First-principles data

Q: What does LDA give for antipolar orthorhombic HfO2 (space group Pbca) in which silicon substitutes for 12.5% of the cations by filling consecutive cation layers one at a time (layers normal to b of the polar phase) (stress-free, Hf28Si4O64 cell) (remark: not checked against measurements; the monoclinic phase is strongly distorted)?
A: The energy relative to the monoclinic phase is 117.7 meV per formula unit.

Task: estimate the HSE06 on r2SCAN+rVV10 geometries result for La-substituted ZrO2 in the tetragonal P42/nmc structure (12.5% of cation sites, filled layer by layer in adjacent planes normal to the polar phase's c axis) with charge-balancing vacancies on 3.12% of the O sublattice (stress-free, Zr28La4O62 cell) (remark: the same calculation in r2SCAN+rVV10 missed its lab check; the tetragonal cell is distorted, and is tetragonal only on average).
Answer: energy relative to the monoclinic phase -24.2 meV per formula unit

Task: estimate the r2SCAN result for Hf0.5Zr0.5O2 in the tetragonal P42/nmc phase with 9.38% aluminum and 9.38% phosphorus substitution on the cation sublattice (stress-free, one quasi-random Hf13Zr13Al3P3O64 cell) (remark: the same calculation in r2SCAN+rVV10 missed its lab check; the tetragonal cell is distorted, and is tetragonal only on average).
Answer: energy relative to the monoclinic phase -63.4 meV per formula unit

Task: estimate the r2SCAN result for tetragonal (P42/nmc) ZrO2 doped with 18.8 at.% Si (cation basis) (stress-free, one quasi-random Zr26Si6O64 cell) (remark: the same calculation in r2SCAN+rVV10 missed its lab check; the monoclinic phase is strongly distorted; a more distorted form of the stress-free monoclinic phase is lower; the tetragonal cell is distorted, and is tetragonal only on average).
Answer: energy relative to the monoclinic phase -62.7 meV per formula unit

Task: estimate the HSE06 on r2SCAN+rVV10 geometries result for Gd,Ce-codoped t-ZrO2 (P42/nmc) with 12.5% Gd and 6.25% Ce on the cation sublattice and 3.12% of O sites vacant for charge compensation (stress-free, one quasi-random Zr26Gd4Ce2O62 cell) (remark: the same calculation in r2SCAN+rVV10 missed its lab check).
Answer: energy relative to the monoclinic phase -9.5 meV per formula unit

Q: What does r2SCAN+rVV10 give for non-polar orthorhombic (Pbcn) Hf0.5Zr0.5O2 with Si on 18.8% of the cation sites (stress-free, one quasi-random Hf13Zr13Si6O64 cell) (remark: not checked against measurements; the monoclinic phase is strongly distorted)?
A: The energy relative to the monoclinic phase is 42.6 meV per formula unit.